First-principles data

According to MACE-MPA-0 (machine-learned potential), antimony replacing phosphorus (SbP) (site 3 of 3) in Ni4La2GeP3 (space group Cmm2, No. 35) (1/9 substitution) has an energy of substitution of 1.03 eV.
At the PBEsol level, Sn substituting for Ga in LaRh2GaGe (space group I4mm) (1 in 5) shows an energy of substitution of 0.39 eV.
According to HSE06, Si substituting for Cd in Cu2CdSnTe4 (space group I-42m) (1 in 4) (remark: doubtful: it includes the strain energy of another functional's geometry) has an energy of substitution of 2.43 eV.
At the r2SCAN level, niobium replacing titanium (NbTi) (next to 4 Al and 8 Ti) in AlZn2Ti5 (space group I4/mmm, No. 139) (1/20 substitution) shows an energy of substitution of 0.07 eV.